rev-vdW-DF2//r²SCAN+rVV10 run on amorphous Al2O3 with 7.2 F per nm², ligand transfer F* + SiCl3(CH3) → Cl* + SiFCl2(CH3), which hands Cl to a top Al atom (originally bonded to 2 O and 2 F), 1.11 nm² cell (remark: not checked against measurements; one patch of a glass that a learned potential made; the surface is metastable, as it has a lower form) finished: adsorption energy before reaction (negative if bound) = -0.60 eV, reaction energy (from the separated reactants to the separated products) = -0.22 eV, reaction energy (from the separated reactants to the adsorbed products, before desorption) = -0.62 eV, desorption energy of the gaseous product = 0.40 eV
rev-vdW-DF2 run on star-C4 adsorbed on Si-terminated TaSi2(10-12), star-C4: three bare carbon atoms around a fourth finished: net Bader charge on the adsorbate = -4.57 e, work function change on adsorption (one adsorbate per 1.53 nm²) = -0.01 eV, highest harmonic wavenumber of the adsorbate = 1226 cm-1
HSE06 (partly with r²SCAN force constants) + T-matrix and Boltzmann transport run on 4H-silicon carbide, vanadium dopant on a C site, polytype 4H, site C(k), defect charge +3, V off-site after relaxation, similar to interstitial + adjacent vacancy, free-carrier scattering excluded, 1E20 defects/cm3 (remark: the same calculation in r2SCAN missed its lab check on dopants that give free carriers; the defect's scattering is probably a little low; from a small supercell, whose images affect the defect strongly) finished: mean phonon-defect scattering rate from the force-constant change alone (2 THz) = 0.53 ns⁻¹, mean phonon-defect scattering rate from the force-constant change alone (3 THz) = 4.2 ns⁻¹, mean phonon-defect scattering rate from the force-constant change alone (4 THz) = 35 ns⁻¹, mean phonon-defect scattering rate from the force-constant change alone (6 THz) = 130 ns⁻¹, mean phonon-defect scattering rate from the force-constant change alone (8 THz) = 190 ns⁻¹, mean phonon-defect scattering rate from the force-constant change alone (12 THz) = 230 ns⁻¹
DFT (r2SCAN) run on monoclinic zirconium dioxide [#14], Li dopant on a Zr site finished: Bader charge of the Li atom (defect charge +1) = 0.90 e, Bader charge of the Li atom (defect charge 0) = 0.91 e, Bader charge of the Li atom (defect charge -1) = 0.91 e, Bader charge of the Li atom (defect charge -3) = 0.92 e
hybrid DFT (HSE06) run on diamond cubic Si [Fd-3m], Mn on Si's site, charge -1, spin 2, about Cs symmetry, nucleus: Mn with 4 Si at 2.43 to 2.47 Å, part of the defect and with the most spin (remark: transition-metal guests' couplings missed their lab check; may be spin-contaminated; the orbital term is left out, and may be large) finished: principal ⁵⁵Mn hyperfine value (smallest in size) = -32.5 MHz, principal ⁵⁵Mn hyperfine value (middle in size) = -38.6 MHz, principal ⁵⁵Mn hyperfine value (largest in size) = -69.3 MHz, core-polarization part of the isotropic ⁵⁵Mn hyperfine coupling = -257 MHz
DFT (r2SCAN) run on amorphous 5:1:3 indium-gallium-zinc oxide, In atom (bonded to 6 O; 3.81 Å from the defect) at an O vacancy holding one H (charge -1; as H on metal; the missing O was bonded to 3 In and 1 Zn; nearest metals In at 1.7 Å, Zn at 2.1 Å, In at 2.5 Å, In at 2.6 Å and In at 3.4 Å) (remark: not checked against measurements; a learned potential made the glass; it may ionize in a larger cell; metals trap two of the electrons, and in HSE06 such forms are almost never as stable as charge +1; without the cell's charged background, about 0.2 eV higher per unit of positive charge; with the core hole its sign may differ) finished: initial-state In 1s binding-energy shift (relative to its element's mean in the defect-free film) = -0.12 eV, initial-state In 1s binding-energy shift (relative to the same atom without the defect) = -0.08 eV
HSE06-D3//r²SCAN+rVV10 run on HfCp(NMe2)3 adsorbed on amorphous SiO2 with 4.1 OH per nm², adsorbed as the whole molecule, 0.69 per square nanometre (remark: the same calculation in r2SCAN+rVV10 missed its lab check; one small patch, and a learned potential made the glass; the surface is metastable, as it has a lower form; at best metastable, as a reacted form is lower in r2SCAN+rVV10) finished: adsorption energy (negative if bound) = -1.33 eV
DFT (LDA) run on polar orthorhombic (Pca21) Hf0.5Zr0.5O2 with Ce on 6.25% of the cation sites, (001) film at -1% biaxial strain, one quasi-random Hf15Zr15Ce2O64 cell, lowest unconstrained path found for polarization reversal in 32 formula units (remark: not checked against measurements) finished: switching barrier = 37.3 meV per formula unit
DFT (r2SCAN) run on Σ43 (335)[1-10] symmetric tilt grain boundary in fluorite NiSi2 finished: radius of the largest interstitial hole, to the nearest nucleus = 2.34 Å
r²SCAN-D4/SMD//B3LYP-D4 with 12 explicit outer waters run on the aqueous equilibrium [Ge(OH)6]²⁻ + HF ⇌ [GeF(OH)5]²⁻ + H2O (remark: not checked against measurements, and ωB97M-V/SMD's mean absolute error on binding constants is 1.8 log units) finished: log10 of the equilibrium constant at 25 °C = 4.4
B3LYP-D4/C-PCM run on first transition state in the aqueous cleavage of the Si-N bond of Si(NH2)3-NHSiH3 (a cluster model of silicon nitride) by HF with acetic acid, 3 further explicit waters, etchant at 1 mol/L, its parts already together, associative path; at this point: Si-F forms finished: Si-N distance (bond to the leaving group) = 1.704 Å, magnitude of the imaginary frequency = 92 cm-1, Si-F distance (forming bond) = 2.387 Å, angle between the forming bond and the bond to the leaving group = 79 degrees
DLPNO-CCSD(T)/CBS//B3LYP-D4 plus ωB97M-V/SMD solvation run on aqueous cleavage of the Si-H bond of Si(OSiH3)(SiH3)2-H (a cluster model of silicon's native oxide) by F⁻, 3 additional explicit H₂O, etchant at 1 mol L⁻¹, associative reaction path (remark: this method missed its lab check) finished: Gibbs energy of the reactant complex relative to the separated reactants (25 °C) = 25.3 kJ/mol, Gibbs energy of the intermediate relative to the separated reactants (adduct, 25 °C) = 35.3 kJ/mol, Gibbs energy of the second transition state relative to the separated reactants (Si-H breaks and H transfer, 25 °C) = 99.5 kJ/mol, Gibbs energy of the product complex relative to the separated reactants (25 °C) = -37.6 kJ/mol
PBE0-D3(BJ)/SMD//B3LYP-D4 run on breaking of the silicon–silicon bond in SiH(GeH₃)(SiH₃)-SiH₃ (a molecular model of SiGe) by the F⁻ ion in water, 3 additional explicit H₂O, etchant at 1 mol L⁻¹, associative reaction path (remark: this method missed its lab check; the change with temperature is unreliable) finished: log10 of the Eyring rate per bond in s⁻¹ (80 °C, 1 mol/L of etchant) = -6.6
DFT (r2SCAN) run on 4H-SiC (P63mc) with As on 1.56% of the C sites (7.6×10²⁰ cm⁻³), periodic array of neutral dopants, site beside 4 Si (hexagonal), at the undoped r2SCAN lattice, site symmetry 3m, no spin-orbit coupling (remark: not checked against measurements; another form is close in energy, and other methods may prefer it) finished: band velocity relative to the undoped band's (corrected for the array's band folding, at the Fermi surface) = 1, spectral weight kept by the unfolded band (at the Fermi surface) = 97 %, share of the band on As (at the Fermi surface) = 1.9 %, share of the band on the replaced atom before doping (at the Fermi surface) = 0.3 %
ωB97X-D3(BJ) run on gaseous HfOI2⁺, doublet, cation of: diiodooxohafnium finished: Hirshfeld charge on the Hf atom = 0.99 e, Hirshfeld charge on the O atom = -0.39 e, Hirshfeld charge on each I atom = 0.20 e, Hirshfeld spin population on the Hf atom = 0.00, Hirshfeld spin population on the O atom = 0.00, Hirshfeld spin population on each I atom = 0.50
DD-PBE0 on HSE06 geometries run on beta-silicon nitride, C dopant on a N site adjacent to a C dopant on a N site, charge -1, spin 1/2, on the N site with 3 Si at a mean 1.73 Å and the N site with 3 Si at a mean 1.73 Å, about C3h symmetry (remark: this charge is never the stable one) finished: net spin on all the C atoms = 0.82 electrons, net spin on all the N atoms = 0.10 electrons, net spin on all the Si atoms = 0.08 electrons